{"formula": "a-InGaZnO4 model prepared by cooling at 3 K/ps", "case": "O atom (bonded to 1 In and 2 Ga at 1.88 to 2.08 Å), melt-quench model no. 8, without defects", "xc": "r2SCAN with semicore states", "remark": "such values missed their lab check; a learned potential made the glass", "oxygen-17 quadrupolar coupling C_Q [MHz]": 5.53}